Computed values

bare W(110), reaction Hf(NMe2)4 → Hf(NMe2)3* + NMe2* (Hf(NMe2)4 = tetrakis(dimethylamido)hafnium) at a full inhibitor layer of pyridine (bound by pyridine → C5H4N* + ½ H2; 4.7 per nm²), less one molecule per cell,, 1.48 nm² cell, gas at 10 Pa by transition-state theory on rev-vdW-DF2//r2SCAN+rVV10 (remark: not checked against measurements; the inhibitors move aside, over an unknown barrier; the product can fall back, so it assumes a further step that takes 1 s; with estimated vibrations) → log₁₀ of the net reaction rate per surface site (s⁻¹) at 150 °C, side reactions ignored -29.8, log₁₀ of the net reaction rate per surface site (s⁻¹) at 250 °C, side reactions ignored -25.5, log₁₀ of the net reaction rate per surface site (s⁻¹) at 350 °C, side reactions ignored -23.5
H-loss channel forming CH3CF2⁻ in DEA to gaseous CH3CHF2, parent molecule: 1,1-difluoroethane by ωB97M-V//ωB97X-D3(BJ) (remark: not checked against measurements) → 0 K thermochemical threshold energy 3.51 eV